* C3 Ge1 Si4 (P4̄3m, No. 215): optB88-vdW formation energy 0.19 eV/atom
* Al3 As1 P1 Sb1 (P3m1, No. 156): DFT (LDA) (remark: doubtful: it includes the strain energy of another functional's geometry) formation energy -0.37 eV/atom
* tetragonal WSi₂: DFT-PBE (remark: doubtful: it includes the strain energy of another functional's geometry) formation energy -0.33 eV/atom [measured: formation enthalpy = -22.168 kcal/mol, or -0.32043 eV/atom (298 K)]
* Ba2 Bi1 Cl2 O4 Sb1 (Amm2, No. 38): MACE-MPA-0 (machine-learned potential) formation energy -2.20 eV/atom
* In3Al3P3Sb2As (P31m): DFT-PBE formation energy -0.23 eV/atom
* Ge1 Si1 Ti2 (Pmn2₁, No. 31): DFT (r2SCAN) formation energy -0.70 eV/atom
* lithium thallium telluride (Li₃TlTe₃) (Pm3̄m, No. 221): DFT-PBEsol formation energy -0.50 eV/atom
* S2 Se2 Sn1 Zr1, sheet: DFT (LDA) formation energy -0.83 eV/atom
* sodium lithium tantalum oxide (NaLiTa₂O₆) (R3, No. 146): DFT-PBEsol formation energy -2.73 eV/atom
* NiH (Fm-3m): DFT (r2SCAN) formation energy -0.02 eV/atom [measured: formation enthalpy = -4.4 kJ/mol]
* hafnium platinum silicide (HfPtSi₂) (Pmc2₁, No. 26): PET-MAD-S 1.6 (machine-learned potential) formation energy -0.57 eV/atom
* TaNb3As2P2 (Pmm2): MACE-MPA-0 (machine-learned potential) formation energy -0.78 eV/atom
* VTaC2 (P4/mmm): DFT (r2SCAN) formation energy -0.62 eV/atom
* MgSnO3 (R32): PBE+D3(BJ) formation energy -2.14 eV/atom
* Rh-Co-Ni-Al compound RhCoNiAl₃ (Immm, No. 71): DFT (r2SCAN) (remark: doubtful: it includes the strain energy of another functional's geometry) formation energy -0.79 eV/atom
* zinc tin oxide (ZnSnO₃) (C2/m, No. 12): DFT-PBE formation energy -1.49 eV/atom
* C1 Ge1 Pb1 Si1 (P3m1, No. 156): PET-OMat-S (machine-learned potential) formation energy 0.60 eV/atom
* ullmannite-type NiSbSe: MACE-MPA-0 (machine-learned potential) formation energy -0.30 eV/atom
* Ge1 O8 Si3 (C2, No. 5): DFT-PBEsol formation energy -2.55 eV/atom
* TaMo3S5Se3 (P3m1): DFT-PBEsol (remark: doubtful: it includes the strain energy of another functional's geometry) formation energy -0.90 eV/atom
* aluminum indium gallium arsenide (AlInGa₄As₆) (Cm, No. 8): DFT (LDA) (remark: doubtful: it includes the strain energy of another functional's geometry) formation energy -0.33 eV/atom
* hexagonal FeGe: DFT-PBEsol formation energy -0.20 eV/atom
* BiOI (Pnma): DFT-PBEsol formation energy -1.02 eV/atom
* Ta-Nb-W-Co compound Ta₂NbWCo₁₂ (I4/mmm, No. 139): DFT-PBE (remark: doubtful: it includes the strain energy of another functional's geometry) formation energy -0.16 eV/atom